We ran r2SCAN+rVV10 on monoclinic Na$_4$RuIrO$_6$ (C2, monoclinic) and found that its maximum spin magnetic moment on a single atom is 1.674 μ_B.
We ran PBE+D3(BJ) on SbGaNAs (R3m) and found that its unit-cell edge length a is 3.310 Å, its lattice constant c is 24.43 Å, its mass density is 6.026 g/cm^3 and its mean nearest-neighbour (NN) spacing is 2.306 Å.
When trigonal ordered W$_{0.5}$Mo$_{0.5}$N (P3m1, trigonal) ((0001) in-plane biaxial strain of +3%) is calculated with r²SCAN (remark: doubtful), the strain energy E$_s$ is 39.21 meV per atom.
When double perovskite Cs$_2$AgInF$_6$ is calculated with PW91, the Hill shear modulus is 13.47 GPa, the E$_{Hill}$ is 36.38 GPa, the elastic constant C$_{11}$ is 59.37 GPa, the elastic constant C$_{12}$ is 31.29 GPa and the elastic constant C$_{44}$ is 13.10 GPa.
When tetragonal Ba$_2$TiSnO$_6$ (P4/mmm, tetragonal) ((100) in-plane biaxial strain of -1.6%) is calculated with GGA-PBE, the lattice constant c is 8.066 Å, the mass density is 6.548 g/cm^3, the mean nearest-neighbour (NN) spacing is 2.170 Å, the minimum distance from Ba to its nearest neighbors is 2.817 Å, the distance from Ba to its farthest first-shell neighbor is 2.942 Å and the out-of-plane strain normal to (100) is 1.159 %.
We ran rev-vdW-DF2 on tetragonal ordered Ti$_{0.5}$Zr$_{0.5}$C (P4/mmm, tetragonal) and found that its lowest zone-center optical phonon frequency (negative if imaginary) is 240.2 cm^-1.
When tetragonal Zr$_2$Ge$_2$PBr (P4mm, tetragonal) is calculated with rev-vdW-DF2, the calculated band gap is 0.00 eV.
We ran GGA-PBEsol on a 2D sheet of gallium(III) antimonide (remark: doubtful) and found that its density of electronic states g(E) within roughly 0.2 eV on either side of the Fermi level is 0.193 states/eV per atom.